Simulation summary

rhombohedral ordered In0.25Ga0.75P (R3m), +1.5% biaxial strain in the (0001) plane by PBEsol -> me* 0.13 m_0
rhombohedral Fe3Pb2 (R-3m) by PBEsol -> DOS within ~0.2 eV of EF 0.607 states/eV per atom, spin polarization P close to the Fermi level -0.95 %, largest on-site spin moment 2.217 Bohr magnetons
orthorhombic tungsten monophosphide, at 6 GPa by r²SCAN+SOC -> DOS within ~0.2 eV of EF 0.368 states/eV per atom
rhombohedral InGaO3 (R3c) by PET-MAD-S 1.6 (machine-learned potential) -> frequency of the lowest Γ-point optical mode (negative values denote imaginary frequencies) 143.3 cm-1
TaNb2N3 (Amm2) by PBE -> length of lattice vector a 5.586 Å, b-axis lattice constant 2.977 Å, c lattice constant 15.48 Å, volumetric mass density 10.54 g/cm^3, mean distance to the closest neighbouring atom 2.209 Å, shortest bond length from N to its first coordination sphere 2.202 Å
trigonal Cd3SeTe2 (P3m1), +1% uniaxial strain along [0001] by r²SCAN -> strain energy per atom 0.548 meV/atom, tension-positive uniaxial stress 0.586 GPa
hexagonal FeCo2 (P-6m2), +2.4% biaxial strain in the (0001) plane by WC -> net magnetization 1.66 μ_B/atom
monoclinic Nb3AsP2 (Cm), +1.5% biaxial strain in the (001) plane by PBEsol -> DOS within ~0.4 eV of EF 0.285 states/eV per atom, strain energy per atom 6.435 meV/atom, mean in-plane stress (negative in compression) 4.473 GPa
tetragonal ordered ZnS0.6Te0.4 (I-4m2) by PBE -> theoretical smallest valence-to-conduction band gap at the same k-point 0.977 eV
cubic Ba2TiSnO6 (Fm-3m) by PBEsol (remark: without LO-TO splitting) -> highest Γ-point phonon frequency 747 cm-1
cubic AgAu2Sn (F-43m) by r²SCAN -> mean atomic volume 19.1 A^3/atom
rhombohedral HfTaC2 (R-3m), on the lattice of HfZrC2 by PBE -> DOS within ~0.2 eV of EF 0.307 states/eV per atom, mean Fermi velocity ⟨vF⟩ 6.927 10⁵ m/s
tetragonal Pb2HfTiO6 (P4/mmm), at 4 GPa by PBEsol -> mean atomic volume 12.7 A^3/atom
gamma-elemental iron by PBE (remark: not the ground state) -> DOS within ~0.2 eV of EF 1.474 states/eV per atom, mean Fermi velocity ⟨vF⟩ 3.735 10⁵ m/s, spin polarization P close to the Fermi level 15.21 %, largest on-site spin moment 1.057 Bohr magnetons [observed: ordered moment = 0.7 μB (γ (fcc), for Fe, approximate, metastable γ-Fe at low temperature)]
BaSrMn2O6 (Fm-3m) by PBEsol (remark: not the ground state) -> Voigt–Reuss–Hill shear modulus 115.5 GPa, VRH-averaged elastic modulus E 285.9 GPa, elastic stiffness constant C11 316.6 GPa, elastic stiffness constant C12 113.9 GPa, elastic stiffness constant C44 126.0 GPa, largest on-site spin moment 2.374 Bohr magnetons
monoclinic Co3Cu2 (C2/m) by AM05 -> mean atomic volume 10.7 A^3/atom